Formula & Space group & Case & Method & Remark & Result \\
\hline
tantalum disilicide & P6$_{2}$22, #180 & Ni dopant on a Ta site, chemical potentials bounded by the elemental phases or spontaneous vacancy formation, competing compounds not considered & PBEsol on r2SCAN geometries & not checked against measurements & solution energy of Ni under Ta-rich conditions, relative to bulk Ni 2.17 eV; solution energy of Ni under Si-rich conditions, relative to bulk Ni 0.42 eV \\
Al3Sc & Pm-3m & I trapped at a vacancy of Sc, I next to 3 Sc and 9 Al, one Al atom moved from its own site to a site of Sc, including the vacancy's formation, I taken from HI with release of H2, removed Sc referred to the pure element & r2SCAN+rVV10 on rescaled r2SCAN geometries & not checked against measurements & solution energy without ZPE correction 5.44 eV; zero-point-corrected dissolution energy (zero-point term from r²SCAN) 5.45 eV \\
copper dialuminide & I4/mcm, #140 & V_Cu–Ar complex, Ar next to 11 Al and 3 Cu, one Al atom moved from its own site to a site of Cu, including the vacancy's formation, Ar taken from Ar gas, removed Cu referred to the pure element & PBEsol on rescaled r2SCAN geometries & not checked against measurements & solution energy without ZPE correction 5.30 eV; zero-point-corrected dissolution energy (zero-point term from r²SCAN) 5.34 eV \\
Al$_{3}$Ni$_{2}$ & P$\bar{3}$m1, #164 & V_Al–O complex, the lowest of the inequivalent Al sites, O next to 3 Al, one Ni atom moved from its own site to a site of Al, including the vacancy's formation, O taken from H2O with release of H2, removed Al referred to the pure element & RPBE on rescaled r2SCAN geometries & not checked against measurements & solution energy without ZPE correction 2.37 eV; zero-point-corrected dissolution energy (zero-point term from r²SCAN) 2.16 eV \\